First-principles data

HSE06 run on SiGe in P3m1 finished: theoretical band gap = 1.02 eV [measured: Si0.5Ge0.5 (alloy, amorphous): optical gap = 1.43 eV (film, hydrogenated a-Si,Ge:H, about 50 at.% Ge, magnetron sputtered, Tauc plot)]
PBEsol run on Ni4MgGe in P-6m2, at 5 GPa finished: theoretical band gap = 0.00 eV
PBEsol run on Mn2NF in R-3m, no. 166, cell parameters taken from Fe2NF finished: theoretical band gap = 0.00 eV
HSE06 run on Pb2SnTiS6 in Amm2, no. 38 finished: theoretical band gap = 1.91 eV
HSE06 run on GeTi3O8 in P312, -3% uniaxial strain along [0001] finished: theoretical band gap = 5.24 eV
PBE+D3(BJ) run on VSn2S6 in P-3m1, no. 164, ε_biax = -2% in the (0001) plane finished: theoretical band gap = 0.00 eV
HSE06@PBE run on Al3P2As in P3m1, no. 156, ε_biax = -3.6% in the (0001) plane finished: theoretical band gap = 1.56 eV
WC run on ZrTi4N5 in Immm, +2% biaxial strain in the (001) plane finished: theoretical band gap = 0.00 eV